DFT results

Formula & System & Method & Remark & Adsorption energy (negative if bound) [eV] \\
\hline
Al(NMe2)3 adsorbed on α-quartz SiO2(0001) with 9.7 geminal silanols per nm² & not dissociated, surface concentration 0.70E14 cm-2 & RPBE-D3//r²SCAN+rVV10 & the same calculation in r2SCAN+rVV10 missed its lab check; counts from the monomer, though the vapour can be largely dimers; at best metastable, as a reacted form is lower in r2SCAN+rVV10 & -0.36 \\